DFT results

ZrVS4 [P-3m1] / DFT-LDA / total magnetic moment per atom 0.16 μB per atom
NaSrSb [P6_3/mmc], +0.5% strain applied along the [1-100] axis / PET-MAD-S 1.6 (machine-learned potential) / strain energy 0.046 meV/atom / applied uniaxial stress (σ > 0 for tension) 0.054 GPa
Ti2FeAuCo2Al2 [P-4m2] / GGA-PBEsol / DOS within ~0.4 eV of E_F 0.567 states/eV per atom / highest spin magnetic moment among all atomic sites 1.013 Bohr magnetons
GeBi2Te4 [R-3m], under uniaxial strain of -3.6% in the [11-20] direction, other dimensions fixed / TASK / hole eff. mass (directional harmonic avg.) 0.125 m0
GaAl4N2As3 [I-4m2] / HSE / density 4.179 g/cc / nearest-neighbor distance averaged over all atoms 2.212 Å / cell length a 3.692 Å / unit-cell parameter c 25.09 Å / avg. NN distance at the N site (4 neighbors) 2.040 Å
Sn3S2Se2Te2 [P-3m1], ordered, space group P3m1, 17% unlike pairs / r²SCAN-L (remark: doubtful: it includes the strain energy of another functional's geometry) / energy measured from that of the P3m1 ordering with an unlike-pair fraction of 33% 0.034 meV/atom
Rb2CoF6 [Fm-3m], -3.6% uniaxial strain along [001], other dimensions held / HSE / calculated E_g 2.51 eV
LaAlSe2 [Cm], under an applied pressure of 1.5 GPa / GGA-PBEsol (remark: doubtful: the gap is so narrow that the bands may be crossed or inverted) / calculated direct band gap 0.511 eV
Ga3PBi2 [P4/mmm] / N12 / atomic volume 21.2 A^3/atom
PbSnMgTe3 [Imm2], +1% biaxial strain in the (100) plane / HSE / calculated E_g 0.34 eV
AgZnNbO4 [I-4] / r²SCAN / atomic volume 16.5 A^3/atom
W2Mo2SeTe7 [P3m1], +2% uniaxial strain along [1-100] / evGW0@PBEsol / calculated direct band gap 0.907 eV